Crystal & Space group & Theory & Computed width of the largest electronic gap close to EF [eV] & Computed energy gap between occupied and unoccupied states [eV] \\
\hline
K2N6NiO12Pb & #202 & PBEsol & 0.930 & 0.930 \\